tantalum niobium carbide (Ta3Nb2C5) in Cm, +1.5% uniaxial strain along [001], other dimensions held / PBEsol / mean nearest-neighbour distance: 2.257 angstrom / distance from tantalum to the closest atom in its first coordination shell: 2.248 angstrom / longest center-to-vertex distance in the Ta coordination polyhedron: 2.281 angstrom
ZrNbSi2 in Pmmm / PBEsol / density of states within about 0.2 eV of the Fermi energy: 0.570 states/eV per atom / mean carrier speed at the Fermi energy: 5.162 10⁵ m/s
scandium indium aluminum nitride (Sc2In3AlN6) in Fmmm, Fmmm order with 67% unlike pairs / PET-MAD-S 1.6 (machine-learned potential) / ΔEf: -0.85 eV atom⁻¹
Fe2AsBr in P-6m2 / rev-vdW-DF2 (remark: doubtful: it includes the strain energy of another functional's geometry) / ΔEf: 0.03 eV atom⁻¹